Calculations on Cd2HgMg6 (space group P-62m) with r2SCAN yield a width of hyperbolic range of 0.00 eV and a mean interband ε2 from 800 to 2500 nm of 70. Calculations on Ba2Pt3AgSi4 (space group P-4m2) with r2SCAN yield a width of hyperbolic range of 0.00 eV and a mean interband ε2 from 800 to 2500 nm of 36.